RPBE on rescaled r²SCAN geometries gives a single Cl atom inserted into amorphous Ru70Ta30 (mean over cells, without zero-point energy) (remark: not checked against measurements; a most stable site has a host atom moved to another place, and a lower one may have been missed; an unconverged hop may be higher; for H in metallic glasses such barriers are mostly above the measured ones; a learned potential made the glass) an energy barrier to diffusion E_diff of 1.84 eV. RPBE on rescaled r²SCAN geometries gives a single F atom inserted into amorphous WN (in one cell, at the highest saddle of the easiest endless path, with nearby atoms W 1.99, W 2.13, W 2.14, N 2.26, N 2.27 Å away, without zero-point energy) (remark: not checked against measurements; a cell of the glass isn't fully settled; the settled glass's own saddles weren't calculated, which makes the barrier unsure; a most stable site has a host atom moved to another place, and a lower one may have been missed; for H in metallic glasses such barriers are mostly above the measured ones; a learned potential made the glass) an energy barrier to diffusion E_diff of 2.45 eV. r²SCAN gives a single C atom inserted into amorphous Ta4N5 (mean over cells, without zero-point energy) (remark: not checked against measurements; a most stable site has a host atom moved to another place, and a lower one may have been missed; an unconverged hop may be higher; a cell of the glass isn't fully settled; the settled glass's own saddles weren't calculated, which makes the barrier unsure; for H in metallic glasses such barriers are mostly above the measured ones; a learned potential made the glass) an energy barrier to diffusion E_diff of 4.18 eV. r²SCAN gives a single C atom inserted into amorphous TiN (mean over cells, without zero-point energy) (remark: not checked against measurements; a site's energy may be too low, if the glass itself settled; a most stable site has a host atom moved to another place, and a lower one may have been missed; leaves out a cell with no converged saddle; for H in metallic glasses such barriers are mostly above the measured ones; a learned potential made the glass) an energy barrier to diffusion E_diff of 3.93 eV. PBEsol on rescaled r²SCAN geometries gives a single Br atom inserted into amorphous Ti37Al27C36 (in one cell, at the highest saddle of the easiest endless path, with nearby atoms Al 2.44, Al 2.53, Ti 2.55, Ti 2.56, Ti 2.86, Ti 3.25 Å away, without zero-point energy) (remark: not checked against measurements; a site's energy may be too low, if the glass itself settled; a most stable site has a host atom moved to another place, and a lower one may have been missed; the chain of hops may not join up in DFT; for H in metallic glasses such barriers are mostly above the measured ones; a learned potential made the glass) an energy barrier to diffusion E_diff of 2.31 eV. RPBE on rescaled r²SCAN geometries gives a single B atom inserted into amorphous WN (in one cell, at the highest saddle of the easiest endless path, with nearby atoms N 1.43, W 2.11, W 2.43, W 2.55, W 2.59, W 2.69 Å away, without zero-point energy) (remark: not checked against measurements; a most stable site has a host atom moved to another place, and a lower one may have been missed; one hop may have a higher saddle; an unconverged hop may be higher; for H in metallic glasses such barriers are mostly above the measured ones; a learned potential made the glass) an energy barrier to diffusion E_diff of 3.22 eV. r²SCAN gives a single Br atom inserted into amorphous Ru50Ta50 (mean over cells, without zero-point energy) (remark: not checked against measurements; a site's energy may be too low, if the glass itself settled; a most stable site has a host atom moved to another place, and a lower one may have been missed; the chain of hops may not join up in DFT; for H in metallic glasses such barriers are mostly above the measured ones; a learned potential made the glass) an energy barrier to diffusion E_diff of 2.66 eV. RPBE on rescaled r²SCAN geometries gives a single Br atom inserted into amorphous TaN (in one cell, at the highest saddle of the easiest endless path, with nearby atoms Ta 2.44, Ta 2.52, Ta 2.57, N 2.63, N 2.63, N 2.67, N 2.73, N 2.74, Ta 2.93, Ta 3.04 Å away, without zero-point energy) (remark: not checked against measurements; a site's energy may be too low, if the glass itself settled; a most stable site has a host atom moved to another place, and a lower one may have been missed; for H in metallic glasses such barriers are mostly above the measured ones; a learned potential made the glass) an energy barrier to diffusion E_diff of 4.98 eV.